* Pd2InAs (Pmn21): PET-OMAD-S (machine-learned potential) lowest optical phonon at the zone centre (negative if imaginary) 73.64 cm⁻¹
* ordered LiBr0.5I0.5 (R3m): DFT-PBEsol lowest optical phonon at the zone centre (negative if imaginary) 33.91 cm⁻¹, mean electronic relative permittivity 3.108
* L12-ordered Cu3Ag, (001) in-plane biaxial strain of -1%: PET-OMat-S (machine-learned potential) lowest optical phonon at the zone centre (negative if imaginary) 116.0 cm⁻¹
* ordered GaTe0.5Se0.5 (P-6m2): PBE+D3(BJ) lowest optical phonon at the zone centre (negative if imaginary) 19.30 cm⁻¹
* carborundum (P3m1): GFN1-xTB (tight binding) lowest optical phonon at the zone centre (negative if imaginary) 184.3 cm⁻¹
* strontium zirconium oxide (P4mm): CHGNet 0.3.0 (machine-learned potential) lowest optical phonon at the zone centre (negative if imaginary) 61.70 cm⁻¹
* Y3C2Br (P-3m1), (0001) in-plane biaxial strain of -1.5%: DFT (LDA) (remark: doubtful) lowest optical phonon at the zone centre (negative if imaginary) -262.6 cm⁻¹
* InSnTe2 (P4/mmm), (001) in-plane biaxial strain of +0.5%: MACE-MPA-0 (machine-learned potential) lowest optical phonon at the zone centre (negative if imaginary) 20.80 cm⁻¹
* Sc2AgCu (P4mm): DFT (LDA) lowest optical phonon at the zone centre (negative if imaginary) 135.1 cm⁻¹
* PtZnAl4 (I422): PET-OMAD-S (machine-learned potential) lowest optical phonon at the zone centre (negative if imaginary) 89.47 cm⁻¹
* lonsdaleite elemental silicon, +1% biaxial strain in (10-10), no Poisson relaxation: PET-OMAD-S (machine-learned potential) lowest optical phonon at the zone centre (negative if imaginary) 88.43 cm⁻¹
* cadmium(II) carbonate (R-3c), with the lattice vectors of MgCO3: RPBE lowest optical phonon at the zone centre (negative if imaginary) -127.8 cm⁻¹
* SnSi3C4 (P-43m), +1.6% uniaxial strain along [111], other dimensions held: DFT (r2SCAN) lowest optical phonon at the zone centre (negative if imaginary) 226.8 cm⁻¹, mean electronic relative permittivity 7.396, long-wavelength refractive index (mean over directions) 2.720
* half-Heusler ZrCoBi: DFT (r2SCAN) lowest optical phonon at the zone centre (negative if imaginary) 177.2 cm⁻¹
* ordered Hf0.5Zr0.5C (R-3m), (0001) in-plane biaxial strain of -1%: DFT-PBEsol lowest optical phonon at the zone centre (negative if imaginary) 168.3 cm⁻¹
* LAH (P-43m), (110) in-plane biaxial strain of +0.75%: DFT-PBEsol lowest optical phonon at the zone centre (negative if imaginary) 236.5 cm⁻¹, mean electronic relative permittivity 3.376
* ordered Cd0.75Zn0.25F2 (Cmmm): SevenNet-l3i5 (machine-learned potential) lowest optical phonon at the zone centre (negative if imaginary) 45.38 cm⁻¹
* ordered CuS0.6Se0.4 (R3m): MACE-MPA-0 (machine-learned potential) lowest optical phonon at the zone centre (negative if imaginary) 34.40 cm⁻¹
* Na3As-type trilithium phosphide, (0001) in-plane biaxial strain of +3%: DFT (r2SCAN) lowest optical phonon at the zone centre (negative if imaginary) 123.5 cm⁻¹
* cuprite (dicopper oxide): SevenNet-0 (machine-learned potential) lowest optical phonon at the zone centre (negative if imaginary) -33.36 cm⁻¹
* GaZnInO4 (R3m), with the lattice vectors of GaCdInO4: DFT-PBEsol lowest optical phonon at the zone centre (negative if imaginary) 85.84 cm⁻¹
* NbCo2Al (P4/mmm): DFT-PBEsol lowest optical phonon at the zone centre (negative if imaginary) 168.5 cm⁻¹
* CsCl-type CaTl (Pm-3m), under +2.25% shear between [001] and [110]: DFT (r2SCAN) lowest optical phonon at the zone centre (negative if imaginary) 124.6 cm⁻¹
* In3Al2As3Bi2 (R3m): PET-OMat-S (machine-learned potential) lowest optical phonon at the zone centre (negative if imaginary) 22.93 cm⁻¹